First-principles data

When Ru$_2$RhCo (#25) is calculated with vdW-DF-C09, the net spin moment is 0.00 μB/atom.